Simulation summary

r2SCAN+rVV10//rev-vdW-DF2 predicts that SiH3SiH2 adsorbed on Si-terminated tetragonal MoSi2(112) precovered with 3.6 (Cp) per nm² (A = 1.65 nm²) (remark: the same calculation in rev-vdW-DF2 missed its lab check on clean surfaces; the search may have missed a lower arrangement of the layer; the clean surface's cell may differ in width) has a change in adsorption energy from the clean surface (positive if weaker) of 1.04 eV.

DD-PBE0 on HSE06 geometries gives the Zr_Si–As_Si center in alpha-quartz silica (charge 0, spin 1/2, about C1 symmetry, nucleus: Si with 4 O at 1.61 to 1.63 Å, 3.11 Å from the atom with the most spin) (remark: this charge is never the stable one; the isotropic part lacks core polarization) an isotropic ²⁹Si hyperfine coupling a of -15.1 MHz and an axial ²⁹Si hyperfine coupling b (A∥ = a + 2b) of -2.77 MHz.

rev-vdW-DF2 gives an ordered monolayer of the thiol C10H5F17S (R-SH → RS* + H*, R = 1H,1H,2H,2H-perfluorodecyl, H* on a surface anion) on bare AlN(10-10) surface (molecular coverage 3.24 nm⁻², 1 per periodic cell) (remark: this kind of calculation missed its lab check; such tilts were far too large) a tilt of the tails from the surface normal of 38 degrees.

r2SCAN+rVV10//rev-vdW-DF2 predicts that AlH2(CH3) adsorbed on Al-terminated NiAl(100) (remark: the same calculation in rev-vdW-DF2 missed its lab check on binding energies) has a harmonic free energy of adsorption at 10 Pa (200 °C) of -1.77 eV, a harmonic free energy of adsorption at 10 Pa (300 °C) of -1.52 eV and a harmonic free energy of adsorption at 10 Pa (400 °C) of -1.26 eV.

rev-vdW-DF2 gives solid Ti(C5H4tBu)2Cl2 (molecules packed in space group P212121, Z(primitive) = 4) a mean Ti-Cl bond length of 2.369 Å, a mean Ti-C bond length of 2.410 Å, a shortest intermolecular Cl-H contact of 2.53 Å, a shortest intermolecular C-H contact of 2.67 Å and a shortest intermolecular H-H contact of 2.14 Å.

r2SCAN+rVV10 gives a single Sn adatom on the Ru(10-10) surface (remark: this method missed its lab check on metal adatoms; the slab's magnetism may be an artefact) an adsorption energy from the free atom (negative if bound) of -5.388 eV.

r2SCAN molecular dynamics predicts that one impact of a neutral 25 eV Kr atom on Cl-covered Si0.5Ge0.5(100)(2×1) (two Cl per dimer, one on each atom) (normal-incidence trajectory, lateral offset 0.53 Å from Cl (2.0 Å above top) and 1.22 Å from Ge (at top), T = 0 K, depths from the top host atom (positive into the slab)) (remark: one trajectory, not a mean) has a gain in potential energy (at 565 fs) of 11.97 eV.

BEEF-vdW on rescaled rev-vdW-DF2 geometries predicts that inward diffusion of N at the Ni/Si-terminated NiSi(010) surface (axes b < a < c, the most weakly bound atom of an adsorbed layer of 5.2 N atoms/nm² (3 per cell), with the others left on the surface, from its most stable site on the surface to that up to 2.15 Å deep) (remark: not checked against measurements) has an overall barrier (without zero-point energy) of 2.44 eV.

rev-vdW-DF2 + harmonic transition-state theory gives inward diffusion of C at the Si/Ti-terminated C54-TiSi2(131) surface (axes a < b < c, 1.4 C atoms/nm², from its most stable site up to 2.15 Å deep to that 2.15 to 4.3 Å deep) (remark: not checked against measurements; a host atom moved far off its site) a log10 of the rate constant in s⁻¹ (200 °C) of -2.9, a log10 of the rate constant in s⁻¹ (300 °C) of -0.1 and a log10 of the rate constant in s⁻¹ (400 °C) of 1.8.

r2SCAN+rVV10//rev-vdW-DF2 gives the dissociation of adsorbed IrF6 into adsorbed IrF5 and adsorbed F on the Si-terminated (011) surface of IrSi (b < a < c setting) precovered with 7.6 Si per nm² (A = 1.57 nm²) (remark: the same calculation in rev-vdW-DF2 missed its lab check on clean surfaces' barriers; the surface itself rearranges; the clean surface's value is doubtful; further bonds break past the saddle; it binds differently on the clean surface) an energy of the transition state less that on the clean surface, both relative to the gas of -1.71 eV.

optB88-vdW//rev-vdW-DF2 gives the reaction Al(CH3O)(CH3)2* → Al(CH3O)(CH3)* + CH3* on Al-terminated D0₂₃-ZrAl3(110) (remark: the same calculation in rev-vdW-DF2 missed its lab check; no saddle, as the path falls straight to the products; the top lies below the separated reactants or products) an energy of the proposed path's top above the adsorbed reactant of -0.07 eV and an energy of the proposed path's top relative to the gas-phase reactant of -2.00 eV.

r2SCAN+rVV10 predicts that the band of the Al-O stretch of O bonded to Al and two Hf (mixed with the skeletal bend at Hf bonded to six O; one mode per cell) at the reacting site after the step O-H* + AlEt3 → O-AlEt2* + C2H6 on HfO2(-111) (monoclinic, hydroxylated, terminal OH 2.3/nm², bridging OH 2.3/nm²) (simulation cell of 1.3 nm²) (remark: the product may have lower forms) has a mean length of the stretching bonds of 1.780 Å, a Cartesian force constant between the bond's two atoms (along the bond) of 12.7 eV/Å² and a share of the named motion in the band of 53 %.

LAK on r2SCAN geometries gives a Ga atom (bonded to 4 O; 3.90 Å from the defect) at interstitial H (charge -1; as a hydroxyl; nearest metals Zn at 2.3 Å, Zn at 2.4 Å, Zn at 2.6 Å, Zn at 2.7 Å and Ga at 3.0 Å) in amorphous Ga-Zn-O with Ga:Zn = 1:2 (remark: such values missed their lab check; a learned potential made the glass; metals trap two of the electrons, and in HSE06 such forms are almost never as stable as charge +1; includes a lasting rearrangement of the glass) a quadrupole coupling C_Q of ⁷¹Ga of -17.5 MHz.

r2SCAN on r2SCAN+rVV10 geometries predicts that the adsorbed product of the step TiCl4 → TiCl3* + Cl* on bare W(110) (coverage 0.88 per nm²) (remark: the product may have lower forms) has a work function with the adsorbate of 4.97 eV.

r2SCAN+rVV10 gives the band of the Si-Br stretch of Br bonded to Si (mixed with the motion of the slab's own bonds; one mode per cell) at the reacting site before the step Br* + H* → HBr(g) (at the two atoms of one dimer (Si-Br and Si-H)) on slab of Si(001) with an otherwise unterminated 2×1 surface (simulation cell of 2.4 nm²) (remark: not checked against measurements) an infrared intensity (per cell, field normal to the surface) of 16 km/mol.

r2SCAN+rVV10 predicts that wurtzite ZnO with Na on 16.7% of the cation sites and Y on 16.7% of the cation sites (stress-free, one quasi-random Zn32Na8Y8O48 cell, lowest unconstrained path found for polarization reversal in 48 formula units) has a volume per cation site (at the transition state) of 25.61 Å³, a c/a ratio (at the transition state) of 1.422 and a calculated band gap (at the transition state) of 1.5 eV.